First-principles data

Task: estimate the DFT (r2SCAN) result for the (11-20) surface of CsYSnCl6 (P312) (14.3 Å film).
Answer: ionization potential 6.48 eV

Q: What does MS-B86bl give for the neutral V_Zn defect (next to 4 S) in Zn2CdS2Se (No. 160) (24-atom supercell, referenced to the pure elements) (remark: doubtful: the cell isn't fully relaxed)?
A: The ΔEf is 3.60 eV.

Q: What does DFT (r2SCAN) give for In5Ir(100) (No. 140) (film 3.5 angstroms in thickness)?
A: The surface formation energy is 0.72 J/m².

Task: estimate the DFT (r2SCAN) result for Sn3Pt2 (No. 167) (remark: doubtful).
Answer: electronic density of states near the Fermi level (within about 0.2 eV) 0.321 states/eV per atom